Calculated properties

1. incoming O atom adsorbed on Rh(111) with 7.9 O per nm² already on the surface, periodic surface cell of 1.01 square nanometres: rev-vdW-DF2 shortest interfacial O–Rh bond, adsorbate O to surface Rh 1.97 Å